Simulation summary

Formula	Space group	Case	Theory	Result
Mn2ThSi2	I4/mmm, no. 139	(114)-oriented surface	r2SCAN	E_vac − E_F 4.0 eV
CuGdSb2	P4/nmm, no. 129	-	r2SCAN	magnetic moment per atom 0.0 μ_B/atom
Ni7Fe5	C2/m, no. 12	(312)-oriented surface, slab: large	learned potential, on a structure that it relaxed and DFT didn't	oxygen adsorption energy predicted by a machine-learning interatomic potential on a structure optimised by the potential rather than by DFT -0.405 eV
Au4HgGe2S7	Cc, no. 9	(001)-oriented surface	r2SCAN	surface formation energy 0.1 J m-2
Os3Ge	P4/mmm, no. 123	-	r2SCAN	magnetic moment per atom 0.0 μ_B/atom
MoSr3O6	R-3, no. 148	Mn replacing Mo (Mn_Mo)	the study of a defect (r²SCAN, against HSE06's band edges)	defect formation energy at mid-gap under the most favorable growth conditions 2.43 eV
zircon-type CeSiO4	-	-	r2SCAN	modulus of rigidity (G) 62 GPa; modulus of elasticity in tension 165 GPa
Ti8K2O17	C2/m, no. 12	(100)-oriented surface	r²SCAN+U	surface formation energy 0.6 J m-2
YRbSe2	P63/mmc, no. 194	-	r2SCAN	mean atomic volume 31 Å³ per atom
SnInS3	P-31m, no. 162	(10-11)-oriented surface	r²SCAN+rVV10	surface formation energy 0.2 J m-2
polarite (BiPd)	-	-	r2SCAN	heat of formation -0.3 eV/atom
BaCuZn2	Cmcm	(010) surface	r2SCAN	E_vac − E_F 1.9 eV
IrTcTi2	Fm-3m, no. 225	(111)-oriented surface	r²SCAN+rVV10	E_vac − E_F 3.7 eV
Sc4C3	I-43d, no. 220	-	HSE06	n-type Fermi surface complexity factor N_v*K* from HSE06 4; HSE06 electron effective mass along the lightest direction 0.38 m₀; largest principal electron effective mass (HSE06) 0.38 m₀; min[E_CB2(k) − E_CB1(k)] for k near the CBM (HSE06) 0.00 eV; assured Fermi surface complexity factor for electrons from HSE06 4; assured electron density-of-states effective mass (HSE06) 0.96 m₀
Ni4Y3Ge4	Immm, no. 71	-	r2SCAN	mean atomic volume 17 Å³ per atom
Ga2Sr3O6	I4/mmm, no. 139	-	HSE06	magnetic moment per atom 0.0 μ_B/atom